r2SCAN gives IrAl(110)/SiO2(0001) coincidence interface (α-quartz, O-terminated), Co on Ir site (one solute atom per 1.27 nm², matched at 10:6 surface cells, rotated by 0°, SiO2 strained by 1.4% and -0.6%) (remark: not checked against measurements; an idealized interface, with no sites tried inside the SiO2; the partner has distorted; the host has moments that may be an artifact; the conductor would break within itself first; the fracture surfaces are metastable; the bare oxygen-rich face may have a lower form) a free-surface segregation energy from a substitutional site in bulk IrAl (negative if bound) (solute on the IrAl fracture surface) of -0.88 eV.